DFT results

Within r²SCAN, a neutral H interstitial in SrAg2Zn in R3m (32-atom cell) is found to have a density of states within about 0.4 eV of the Fermi energy of 0.399 states/eV per atom. Within r²SCAN, the (10-10) surface of Ba3MnSb2O6 in P-3m1 (5.0 Å film) is found to have a work function Φ of 3.43 eV. Within r²SCAN, the (100) surface of monoclinic MgAg3ZnGa in P2_1/m (22.2 Å thick film) is found to have an average nearest-neighbor distance ⟨d_NN⟩ of 2.743 angstrom, a z_max − z_min of the slab's atomic positions of 21.13 angstrom and a shortest interatomic contact of 2.709 angstrom. Within rev-vdW-DF2, orthorhombic Ga2BN3 in Amm2 is found to have an average electron effective mass of 0.42 mₑ. Zn at the Al position in tetragonal CrCuAl in P4/nmm (on 1 of 8 sublattice sites) was studied in HSE, where its density of states within about 0.4 eV of the Fermi energy equals 0.226 states/eV per atom. Within r²SCANh+SOC, a neutral S monovacancy (site 3 of 8) in trigonal Sn3Pt2S8Se2 in P3m1 (60-atom supercell) is found to have a calculated largest E_g near the Fermi energy of 1.028 eV and a calculated E_gap (HOMO-LUMO) of 1.028 eV. Within GGA-PBEsol, the (100) surface of orthorhombic Mg5In in Amm2 (8.1 Å thick film) (remark: doubtful) is found to have a density of states within about 0.2 eV of the Fermi energy of 0.364 states/eV per atom. Within SG4, monoclinic Pd2Au8Ag in C2/m (remark: doubtful: it includes the strain energy of another functional's geometry) is found to have a ΔH_f of -0.06 eV atom⁻¹. Within r²SCAN, monoclinic Sc4Ir2CoNi in C2/m is found to have a lattice parameter along the a axis of 7.776 angstrom, a unit-cell edge length b of 4.492 angstrom, a lattice parameter c of 7.772 angstrom, a mass density of 8.845 g/cm³, an average nearest-neighbor distance ⟨d_NN⟩ of 2.737 angstrom and a Sc–neighbour distance averaged over the 8 closest atoms of 2.750 angstrom. A (010)-oriented film of Al5P3As2 (around 8 Å thick, {110} surface in the parent cubic setting, substitutional N on the outermost As sites) was studied in HSE, where its valence band maximum below the vacuum level equals 5.69 eV. Zn substituting for Al in LiHfPtAl in F-43m (1 in 8) was studied in GGA-PBEsol (remark: doubtful), where its cell spin magnetic moment equals 0.443 μB and its max. atomic spin moment m_s equals 0.030 μB. Within r²SCAN, Cd at the Al position (site 2 of 2) in tetragonal VFe4Al3 in P4/mmm (on 1 of 12 sublattice sites) (remark: doubtful: the average over energy may be far from the value at the Fermi level itself, and can even change the other way) is found to have a degree of spin polarisation around E_F of -18.26 %.